Calculations on In7As2Sb5 (#12) with r2SCAN meta-GGA yield an electronic DOS in a window of about ±0.4 eV centered on the Fermi energy of 0.522 states/eV per atom. With OFR2, we obtain for Ti4Ir27Rh (#65) an electronic DOS in a window of about ±0.4 eV centered on the Fermi energy of 0.761 states/eV per atom. With r2SCAN meta-GGA, we obtain for Ca substituting for Mg in MgTa3B8 (#191) (1/4 substitution) an electronic DOS in a window of about ±0.4 eV centered on the Fermi energy of 0.224 states/eV per atom. With optB88-vdW, we obtain for a neutral S vacancy (site 2 of 8) in WTiMo2S8 (P3m1) (36-atom cell) an electronic DOS in a window of about ±0.4 eV centered on the Fermi energy of 0.200 states/eV per atom.